La2ScCu3Ge4 (P-4m2, no. 115)
functional: DFT (r2SCAN)
real part of the dielectric function at 633 nm: 5.5
imaginary part of the dielectric constant at a wavelength of 633 nm: 20

ZrPd6Al (P4/mmm)
functional: DFT (r2SCAN)
real part of the dielectric function at 633 nm: 9.0
imaginary part of the dielectric constant at a wavelength of 633 nm: 33

PbTe3 (Im-3m, no. 229)
functional: r²SCAN+rVV10
real part of the dielectric function at 633 nm: 10
imaginary part of the dielectric constant at a wavelength of 633 nm: 37

La4BBrCl4 (C2/m, no. 12)
functional: r²SCAN+rVV10
real part of the dielectric function at 633 nm: 3.0
imaginary part of the dielectric constant at a wavelength of 633 nm: 3.4